Simulation summary

| formula | symmetry | theory | result |
|---|---|---|---|
| Cu₄Mg₃MoO₈ | R3̄m, No. 166 | r²SCAN+U | volume 12 Å³ per atom |
| CdZnAl4O8 | F-43m | HSE06 hybrid DFT | calculated least direct gap 5.06 eV |